{"compound": "tetragonal LaMnZn2", "space_group": "P4/mmm, #123", "system": "(001) biaxial strain, ε = -2.25%", "method": "SevenNet-l3i5 (machine-learned potential)", "strain energy [meV atom⁻¹]": 2.958, "average in-plane normal stress (+ tensile, − compressive) [GPa]": -1.086}
{"compound": "orthorhombic KLaTi2O6", "space_group": "Amm2, #38", "system": "uniaxial [100] strain of -2%", "method": "DFT (PBEsol)", "strain energy [meV atom⁻¹]": 4.129, "longitudinal stress in uniaxial tension (+) or compression (−) [GPa]": -5.427}